Simulation summary

1. Sn₂NiF₆ (space group P-3, trigonal): r2SCAN mean electron mass 2.21 m_e
2. Hf5S7Se3 (space group Cm), sheet, 1 layer: r2SCAN+D3(BJ) (remark: doubtful) mean electron mass 0.43 m_e
3. HgZnSSe (space group Pm): r2SCAN+SOC mean electron mass 0.07 m_e
4. ZnMg₃S₄ (space group Fmm2, orthorhombic): HSE06 mean electron mass 0.25 m_e
5. BeHg₂Te₃ (space group Cmc2₁, orthorhombic): GAM mean electron mass 0.05 m_e
6. Cs₅HF₄ (space group I4/m, tetragonal): PBEsol (remark: doubtful) mean electron mass 0.65 m_e
7. Fr2NaInF6 (space group Fm-3m): HISS mean electron mass 0.45 m_e
8. Ba4Sr4CuAg3Sb4 (space group P-43m): r2SCAN+rVV10 mean electron mass 0.16 m_e
9. Rb₃K₂CuP₂ (space group R-3m, rhombohedral): r2SCAN mean electron mass 0.26 m_e
10. ZrMoWO₈ (space group Cc, monoclinic): SCAN mean electron mass 2.02 m_e
11. Ta2RuPdSn2 (space group I-42d): r2SCAN mean electron mass 0.80 m_e
12. MgZn₃Ge₂O₈ (space group R-3m, rhombohedral): HSE06 mean electron mass 0.28 m_e
13. Au₂BrI (space group P4₂cm, tetragonal): r2SCAN+D3(BJ) mean electron mass 0.50 m_e
14. K₄In₄As₃P (space group P1, triclinic): HSE06 (remark: doubtful) mean electron mass 0.20 m_e
15. CsKPdH₆ (space group F-43m, cubic): SCAN+rVV10 mean electron mass 0.78 m_e
16. HfZrSe₄ (space group Pc, monoclinic): r2SCAN (remark: doubtful) mean electron mass 1.35 m_e